Calculated properties

When an ordered monolayer of C6H6O (R-OH → RO* + ½ H2, R = phenyl) on bare Ru(0001) surface is calculated with r2SCAN+rVV10 on rev-vdW-DF2 geometries (remark: not checked against measurements; a small difference, which magnifies errors; at one density or more, a ring has leant over, and binds through its carbons), the differential reaction energy per molecule from 3.17 to 3.97 molecules/nm² (negative = favorable) is -3.5 eV and the differential reaction energy per molecule from 3.97 to 4.54 molecules/nm² (negative = favorable) is 3.6 eV.